DFT results

| Formula | Symmetry | Method | Result |
|---|---|---|---|
| La2Al | P-62m | DFT-r2SCAN | avg. Bader charge (La) 0.86 e; avg. Bader charge (Al) -1.71 e |
| MgCuAu14 | P4/mmm | DFT-r2SCAN | avg. Bader charge (Mg) 1.65 e; avg. Bader charge (Cu) 0.44 e; avg. Bader charge (Au) -0.15 e |
| LiMg(NH3)2(BH4)3 | P63/m | DFT-r2SCAN | avg. Bader charge (Li) 0.91 e; avg. Bader charge (Mg) 1.74 e; avg. Bader charge (B) 1.81 e; avg. Bader charge (N) -1.27 e; avg. Bader charge (H) -0.31 e |
| orthorhombic Sc7Sn3N2 | No. 65 | DFT-r2SCAN | avg. Bader charge (Sc) 1.45 e; avg. Bader charge (Sn) -2.02 e; avg. Bader charge (N) -2.05 e |
| monoclinic Ba3Bi4O | No. 14 | r²SCAN+rVV10 | avg. Bader charge (Ba) 1.34 e; avg. Bader charge (Bi) -0.64 e; avg. Bader charge (O) -1.43 e |
| tetragonal Ca2AlGe2 | No. 127 | DFT-r2SCAN | avg. Bader charge (Ca) 1.32 e; avg. Bader charge (Al) 0.49 e; avg. Bader charge (Ge) -1.56 e |
| Gd2SiO4(CO3) | P-1 | DFT-r2SCAN | avg. Bader charge (Gd) 2.26 e; avg. Bader charge (Si) 3.31 e; avg. Bader charge (C) 2.40 e; avg. Bader charge (O) -1.46 e |
| K4V2O5Se2 | C2/m | DFT-r2SCAN | avg. Bader charge (K) 0.85 e; avg. Bader charge (V) 2.05 e; avg. Bader charge (O) -1.09 e; avg. Bader charge (Se) -1.03 e |
| Ta2Ni3Si | R-3m | DFT-r2SCAN | avg. Bader charge (Ta) 1.02 e; avg. Bader charge (Ni) -0.61 e; avg. Bader charge (Si) -0.21 e |
| trigonal CaGaIO6 | No. 163 | DFT-r2SCAN | avg. Bader charge (Ca) 1.69 e; avg. Bader charge (Ga) 2.02 e; avg. Bader charge (I) 3.65 e; avg. Bader charge (O) -1.23 e |
| cubic V6GaAl | No. 200 | DFT-r2SCAN | avg. Bader charge (V) 0.28 e; avg. Bader charge (Ga) -1.21 e; avg. Bader charge (Al) -0.45 e |
| monoclinic K4CrBr6 | No. 15 | r²SCAN+U+rVV10 | avg. Bader charge (K) 0.85 e; avg. Bader charge (Cr) 1.27 e; avg. Bader charge (Br) -0.78 e |